DFT results

Q: What does DFT-r2SCAN give for Sc₂Mg₂AuHgZn₂ [P4̄m2]?
A: The d_NN(Sc–Au) is 2.85 angstrom, the d_NN(Sc–Zn) is 2.85 angstrom, the d_NN(Mg–Au) is 2.86 angstrom, the d_NN(Mg–Zn) is 2.86 angstrom and the d_NN(Mg–Hg) is 2.91 angstrom.

Task: estimate the DFT-r2SCAN result for Y₆C₂AsSe₃ [C2/m].
Answer: d_NN(Y–C) 2.52 angstrom, d_NN(Y–As) 2.78 angstrom and d_NN(Y–Se) 2.83 angstrom